DFT results

wurtzite gallium nitride, $\mathrm{Zn_{Ga}}$-$\mathrm{Cd_{Ga}}$ pair, charge 0, spin 1, about C1 symmetry, nucleus: Ga with 4 N at 1.90 to 1.95 Å, 3.36 Å from the atom with the most spin by r2SCAN on HSE06 geometries (remark: the isotropic part lacks core polarization; in a test radical the isotropic part was over 25% off the all-electron value) → isotropic ⁶⁹Ga hyperfine coupling a -37.9 MHz, axial ⁶⁹Ga hyperfine coupling b (A∥ = a + 2b) 0.67 MHz
monoclinic gallium oxide, $\mathrm{Cl_{O}}$-$\mathrm{Be_{Ga}}$ pair, charge +1, spin 1/2, on the Ga site with 4 O at a mean 1.84 Å and the O site with 3 Ga at a mean 1.91 Å, about C1 symmetry, nucleus: Ga with 4 O at 1.82 to 1.94 Å, 1.94 Å from the atom with the most spin by r2SCAN on HSE06 geometries (remark: the isotropic part lacks core polarization; in a test radical the isotropic part was over 25% off the all-electron value) → isotropic ⁶⁹Ga hyperfine coupling a -60.3 MHz, axial ⁶⁹Ga hyperfine coupling b (A∥ = a + 2b) 1.23 MHz
3C-gallium phosphide, $\mathrm{V_{Ga}}$-$\mathrm{Te_{P}}$ pair, charge -1, spin 1/2, about Cs symmetry, nucleus: Ga with 4 P at 2.35 to 2.38 Å, 2.35 Å from the atom with the most spin by DD-PBE0 on HSE06 geometries (remark: the isotropic part lacks core polarization) → isotropic ⁶⁹Ga hyperfine coupling a -40.7 MHz, axial ⁶⁹Ga hyperfine coupling b (A∥ = a + 2b) -1.21 MHz